Q: What does r2SCAN+rVV10 give for the reaction PCl3 → PCl2* + Cl* (opening one of the surface's Si-Si bonds) on Si(100)-(2×1):Cl with one Cl per dimer atom (cell footprint 1.18 nm²)?
A: The P-Si distance of the bond formed in the reaction, in the product geometry is 2.40 Å and the Cl-Si distance of the bond formed in the reaction, in the product geometry is 2.08 Å.